DFT results

Q: What does DD-PBE0 + transition-state theory with r2SCAN prefactors give for oxygen vacancy, low-density amorphous InGaZnO4, 4.75 g/cc (N = 168 atoms, sample 6) (remark: a learned potential made the glass; not checked against measurements)?
A: The log D (base 10, D in cm²/s) at 100 °C with EF pinned at the CBM and trapping in the 0 charge state is -45.6, the log D (base 10, D in cm²/s) at 200 °C with EF pinned at the CBM and trapping in the 0 charge state is -36.1, the log D (base 10, D in cm²/s) at 300 °C with EF pinned at the CBM and trapping in the 0 charge state is -29.8 and the log D (base 10, D in cm²/s) at 400 °C with EF pinned at the CBM and trapping in the 0 charge state is -25.4.